DFT results

When Se on O's site in beta-Ga2O3 in C2/m (threefold (two octahedral Ga neighbors) O site, charge +2, Se relaxed off the site, no free-carrier scattering, 1e20 defects/cm³, averaged over directions) is calculated with HSE06 (partly with r2SCAN force constants) + T-matrix and Boltzmann transport (remark: the same calculation in r2SCAN missed its lab check on dopants that give free carriers; the defect's scattering is probably a little low), the phonon thermal conductivity at room temperature with defect-induced force-constant changes but no mass difference is 12.5 W/m·K.
We ran r2SCAN + T-matrix and Boltzmann transport on a carbon interstitial in bixbyite diindium trioxide in Ia-3 (charge +4, no free-carrier scattering, 1e20 defects/cm³) (remark: this method missed its lab check on dopants that give free carriers; the defect's scattering is probably a little low) and found that its lattice thermal conductivity κ_L at room temperature for a boundary mean free path of 20 nm is 2.89 W/m·K, its lattice thermal conductivity κ_L at room temperature for a boundary mean free path of 100 nm is 4.18 W/m·K and its lattice thermal conductivity κ_L at room temperature for a boundary mean free path of 1000 nm is 6.62 W/m·K.
When Fe on B's site in BN in F-43m (charge -2, 3 unpaired electrons, no free-carrier scattering, 1e20 defects/cm³) is calculated with r2SCAN + T-matrix and Boltzmann transport (remark: this method missed its lab check on dopants that give free carriers; the defect's scattering is probably a little low; leaves out scattering by the defect's spin or reorientation), the phonon thermal conductivity at room temperature with defect-induced force-constant changes but no mass difference is 403 W/m·K.
When a phosphorus interstitial in beta-trisilicon tetranitride in P6_3/m (charge +2, 1 unpaired electron, no free-carrier scattering, averaged over directions) is calculated with HSE06 (partly with r2SCAN force constants) + T-matrix and Boltzmann transport (remark: the same calculation in r2SCAN missed its lab check on dopants that give free carriers; the defect's scattering is probably a little low; leaves out scattering by the defect's spin or reorientation; this method makes the pure crystal's conductivity far too high), the lattice heat conductivity for 1 × 10¹⁷ defects per cubic centimetre at room temperature is 204 W/m·K, the lattice thermal conductivity at room temperature for a defect concentration of 1 × 10¹⁸ cm⁻³ is 201 W/m·K, the k_L (300 K, defect conc. 1e19 cm⁻³) is 177 W/m·K, the κ_latt(300 K) at a defect concentration of 1×10²⁰ cm⁻³ is 102 W/m·K and the 300 K lattice thermal conductivity at a defect density of 1E21 cm-3 is 38.0 W/m·K.
We ran r2SCAN + T-matrix and Boltzmann transport on a palladium-for-carbon substitution in 4H-carborundum (4H polytype, hexagonal (h) C site, neutral, 1e20 defects/cm³, averaged over directions) (remark: this method missed its lab check) and found that its lattice thermal conductivity κ_L at room temperature for a boundary mean free path of 20 nm is 23.4 W/m·K, its lattice thermal conductivity κ_L at room temperature for a boundary mean free path of 100 nm is 45.9 W/m·K and its lattice thermal conductivity κ_L at room temperature for a boundary mean free path of 1000 nm is 70.2 W/m·K.
We ran r2SCAN + T-matrix and Boltzmann transport on a vanadium-for-indium substitution in IGZO (ZnInGaO4) in R3m (ordered model, charge +2, no free-carrier scattering, 1e20 defects/cm³) (remark: this method missed its lab check on dopants that give free carriers; the defect's scattering is probably a little low; the change in the bonds probably reaches beyond the atoms calculated; the real, disordered material conducts heat much less well) and found that its c-axis lattice thermal conductivity κ_L at room temperature is 14.0 W/m·K.
We ran HSE06 (partly with r2SCAN force constants) + T-matrix and Boltzmann transport on a magnesium-for-tin substitution in rutile tin(IV) oxide in P4_2/mnm (charge -1, 1 unpaired electron, no free-carrier scattering, 1e20 defects/cm³, averaged over directions) (remark: the same calculation in r2SCAN missed its lab check on dopants that give free carriers; the defect's scattering is probably a little low; leaves out scattering by the defect's spin or reorientation; the change in the bonds probably reaches beyond the atoms calculated) and found that its lattice thermal conductivity κ_L at room temperature for a boundary mean free path of 20 nm is 9.97 W/m·K, its lattice thermal conductivity κ_L at room temperature for a boundary mean free path of 100 nm is 17.1 W/m·K and its lattice thermal conductivity κ_L at room temperature for a boundary mean free path of 1000 nm is 25.7 W/m·K.
We ran PBEsol (partly with r2SCAN force constants) + T-matrix and Boltzmann transport on a chlorine-for-phosphorus substitution in ZB indium monophosphide (neutral, Cl relaxed off the site, like an interstitial beside a vacancy) (remark: the same calculation in r2SCAN missed its lab check; rough, as an atom is too loosely held to be harmonic) and found that its lattice heat conductivity for 1 × 10¹⁷ defects per cubic centimetre at room temperature is 50.1 W/m·K, its lattice thermal conductivity at room temperature for a defect concentration of 1 × 10¹⁸ cm⁻³ is 44.0 W/m·K, its k_L (300 K, defect conc. 1e19 cm⁻³) is 27.7 W/m·K and its κ_latt(300 K) at a defect concentration of 1×10²⁰ cm⁻³ is 11.7 W/m·K.
We ran HSE06 (partly with r2SCAN force constants) + T-matrix and Boltzmann transport on an arsenic-for-oxygen substitution in bromellite (beryllium monoxide) (neutral, 1 unpaired electron, 1e20 defects/cm³, averaged over directions) (remark: the same calculation in r2SCAN missed its lab check; leaves out scattering by the defect's spin or reorientation; from a small supercell, whose images affect the defect strongly) and found that its lattice thermal conductivity κ_L at room temperature for a boundary mean free path of 20 nm is 39.1 W/m·K, its lattice thermal conductivity κ_L at room temperature for a boundary mean free path of 100 nm is 72.8 W/m·K and its lattice thermal conductivity κ_L at room temperature for a boundary mean free path of 1000 nm is 102 W/m·K.
We ran PBEsol (partly with r2SCAN force constants) + T-matrix and Boltzmann transport on a platinum-for-aluminum substitution in α-aluminum(III) oxide (charge -3, Pt relaxed off the site, no free-carrier scattering, 1e20 defects/cm³) (remark: the same calculation in r2SCAN missed its lab check on dopants that give free carriers; the defect's scattering is probably a little low; may not be converged in the phonon mesh) and found that its phonon thermal conductivity normal to the c-axis at room temperature is 18.4 W/m·K and its c-axis lattice thermal conductivity κ_L at room temperature is 19.0 W/m·K.
When interstitial As in zinc-blende GaP in F-43m (charge -1, no free-carrier scattering) is calculated with HSE06 (partly with r2SCAN force constants) + T-matrix and Boltzmann transport (remark: the same calculation in r2SCAN missed its lab check on dopants that give free carriers; the defect's scattering is probably a little low; rough, as it's largely extrapolated to long waves; from a small supercell, whose images affect the defect strongly), the 300 K lattice thermal conductivity at a defect density of 1E21 cm-3 is 8.82 W/m·K.
We ran HSE06 (partly with r2SCAN force constants) + T-matrix and Boltzmann transport on a molybdenum interstitial in zinc-blende boron monoarsenide (neutral) (remark: the same calculation in r2SCAN missed its lab check; rough, as it's largely extrapolated to long waves; from a small supercell, whose images affect the defect strongly) and found that its 300 K lattice thermal conductivity at a defect density of 1E21 cm-3 is 30.7 W/m·K.